When La2Ir4GaSn3 (P-4m2) is calculated with r²SCAN, the mean Bader atomic volume of lanthanum is 21.7 Å³, the mean Bader atomic volume of iridium is 24.7 Å³, the mean Bader atomic volume of gallium is 14.9 Å³ and the mean Bader atomic volume of tin is 18.5 Å³.
When Y₂PdIn₈ (P4/mmm) is calculated with r²SCAN, the mean Bader atomic volume of yttrium is 17.2 Å³, the mean Bader atomic volume of palladium is 21.3 Å³ and the mean Bader atomic volume of indium is 25.7 Å³.
When Na₃Pu₂SbTe₆ (C2/m) is calculated with r2SCAN+rVV10, the mean Bader atomic volume of sodium is 10.2 Å³, the mean Bader atomic volume of plutonium is 23.4 Å³, the mean Bader atomic volume of antimony is 24.9 Å³ and the mean Bader atomic volume of tellurium is 47.1 Å³.
We ran r²SCAN on Ta₃MnRu₂ (Cmmm) and found that its mean Bader atomic volume of tantalum is 14.0 Å³, its mean Bader atomic volume of manganese is 13.2 Å³ and its mean Bader atomic volume of ruthenium is 18.2 Å³.
We ran r2SCAN+U on Mn2ScInO6 (R3) and found that its mean Bader atomic volume of manganese is 8.1 Å³, its mean Bader atomic volume of scandium is 8.5 Å³, its mean Bader atomic volume of indium is 11.9 Å³ and its mean Bader atomic volume of oxygen is 12.5 Å³.
When BaAgPuS3 (Cmcm) is calculated with r2SCAN+rVV10, the mean Bader atomic volume of silver is 18.8 Å³, the mean Bader atomic volume of barium is 26.3 Å³, the mean Bader atomic volume of plutonium is 20.0 Å³ and the mean Bader atomic volume of sulfur is 27.7 Å³.
When YCo₂RuGa₄ (R3̄m) is calculated with r²SCAN, the mean Bader atomic volume of yttrium is 16.4 Å³, the mean Bader atomic volume of cobalt is 14.7 Å³, the mean Bader atomic volume of ruthenium is 16.4 Å³ and the mean Bader atomic volume of gallium is 15.5 Å³.
When Sc₃Cu₂Ag₃ (P6̄2m) is calculated with r²SCAN, the mean Bader atomic volume of scandium is 11.4 Å³, the mean Bader atomic volume of copper is 19.4 Å³ and the mean Bader atomic volume of silver is 23.6 Å³.
We ran r2SCAN+rVV10 on NaBr₁₁ (P1̄) and found that its mean Bader atomic volume of sodium is 9.4 Å³ and its mean Bader atomic volume of bromine is 33.5 Å³.
When Zr₆In₂N (Fm3̄m) is calculated with r²SCAN, the mean Bader atomic volume of zirconium is 18.5 Å³, the mean Bader atomic volume of indium is 29.5 Å³ and the mean Bader atomic volume of nitrogen is 12.5 Å³.
When C12H12O6P2Pb (C2/c) is calculated with r2SCAN+rVV10, the mean Bader atomic volume of lead is 21.3 Å³, the mean Bader atomic volume of hydrogen is 5.8 Å³, the mean Bader atomic volume of carbon is 12.1 Å³, the mean Bader atomic volume of phosphorus is 3.5 Å³ and the mean Bader atomic volume of oxygen is 16.8 Å³.
When Cs₂Mo₃As₃ (P6̄m2) is calculated with r2SCAN+rVV10, the mean Bader atomic volume of cesium is 39.5 Å³, the mean Bader atomic volume of molybdenum is 15.4 Å³ and the mean Bader atomic volume of arsenic is 32.3 Å³.
We ran r²SCAN on Sc₂Pd₉Sb (P4/mmm) and found that its mean Bader atomic volume of scandium is 9.9 Å³, its mean Bader atomic volume of palladium is 17.1 Å³ and its mean Bader atomic volume of antimony is 16.9 Å³.
When Ca₂PtAl (R3m) is calculated with r2SCAN+rVV10, the mean Bader atomic volume of calcium is 24.9 Å³, the mean Bader atomic volume of platinum is 49.6 Å³ and the mean Bader atomic volume of aluminum is 16.4 Å³.
When MgPdPtGa (F4̄3m) is calculated with r²SCAN, the mean Bader atomic volume of magnesium is 5.0 Å³, the mean Bader atomic volume of palladium is 18.9 Å³, the mean Bader atomic volume of platinum is 23.3 Å³ and the mean Bader atomic volume of gallium is 12.5 Å³.
When PaRuAsH (P4/nmm) is calculated with r²SCAN, the mean Bader atomic volume of protactinium is 19.1 Å³, the mean Bader atomic volume of ruthenium is 15.8 Å³, the mean Bader atomic volume of arsenic is 17.3 Å³ and the mean Bader atomic volume of hydrogen is 6.0 Å³.
When SrCa₃Pd (Pmn2₁) is calculated with r2SCAN+rVV10, the mean Bader atomic volume of strontium is 31.8 Å³, the mean Bader atomic volume of calcium is 32.1 Å³ and the mean Bader atomic volume of palladium is 63.5 Å³.
When RbCaLaCl₆ (P3̄1c) is calculated with r2SCAN+rVV10, the mean Bader atomic volume of rubidium is 29.2 Å³, the mean Bader atomic volume of calcium is 13.1 Å³, the mean Bader atomic volume of lanthanum is 21.0 Å³ and the mean Bader atomic volume of chlorine is 38.0 Å³.
When Mg₇Zn₂Al₂ (C2/m) is calculated with r²SCAN, the mean Bader atomic volume of magnesium is 9.2 Å³, the mean Bader atomic volume of zinc is 42.0 Å³ and the mean Bader atomic volume of aluminum is 33.7 Å³.
We ran r²SCAN on Pd₂In₂Al (P3̄m1) and found that its mean Bader atomic volume of palladium is 21.6 Å³, its mean Bader atomic volume of indium is 19.9 Å³ and its mean Bader atomic volume of aluminum is 9.3 Å³.
When Sr₂PdCu₃Sb₄ (P4̄m2) is calculated with r²SCAN, the mean Bader atomic volume of strontium is 19.5 Å³, the mean Bader atomic volume of palladium is 22.0 Å³, the mean Bader atomic volume of copper is 16.8 Å³ and the mean Bader atomic volume of antimony is 28.9 Å³.
We ran r2SCAN+rVV10 on C₇H₈N₂O₄ (P1̄) and found that its mean Bader atomic volume of carbon is 9.0 Å³, its mean Bader atomic volume of hydrogen is 4.2 Å³, its mean Bader atomic volume of oxygen is 17.2 Å³ and its mean Bader atomic volume of nitrogen is 14.5 Å³.
When ZrGa₂Al (P4/mmm) is calculated with r²SCAN, the mean Bader atomic volume of zirconium is 15.3 Å³, the mean Bader atomic volume of gallium is 19.0 Å³ and the mean Bader atomic volume of aluminum is 14.7 Å³.
When NaCeCl₄ (P1̄) is calculated with r2SCAN+U, the mean Bader atomic volume of sodium is 9.9 Å³, the mean Bader atomic volume of cerium is 19.9 Å³ and the mean Bader atomic volume of chlorine is 33.3 Å³.